Simulation summary

Formula; Symmetry; System; Theory; Remark; Calculated Eg (direct) [eV]; expt.
InGaSTe; Pmn21; (100) surface, 4.1 Å film; DFT (PBEsol); -; 0.887; -
(010) Cd3S2Se surface; No. 44; 6.3 Å thick film; DFT (PBEsol); -; 1.486; -
(11-20) ordered InAs0.5P0.5 surface; No. 156; 4.2 Å thick film; BLYP; -; 1.871; -
H2P2ZrO6; P-3m1; sheet, 2 layers; DFT (r2SCAN); -; 4.887; -
ordered Sn0.5Ge0.5O2; No. 109; -; DFT (PBE); -; 0.958; -
Al2Ga2InAs5; No. 8; -; PBE0@PBE; -; 1.807; -
K2PtF6; P-3m1; -; HSE06@PBE; -; 4.681; -
(110) InSc2N3 surface; No. 139; 9.2 Å thick film; DFT (PBEsol); -; 1.056; -
beta-Ga2O3; C2/m; (100) surface, 17.9 Å film; PBE0@PBE; -; 4.735; bulk Ga2O3 (β, C2/m): smallest direct gap 4.9 eV (ARPES)
(11-20) ordered Ge0.75Si0.25 surface; No. 156; slab thickness 5.9 Å, H-passivated; hybrid DFT (HSE06); -; 3.062; -
InGaZnO4 (IGZO); No. 160; (11-20) facet, 8.4 Å thick film; PBE0+D4; doubtful: the cell's symmetry or starting geometry may have kept it from a lower structure; 3.717; bulk InGaZnO4 (R-3m): band gap 3.5 eV (single crystal)
TiSiC2; No. 156; -; DFT (PBE); -; 1.049; -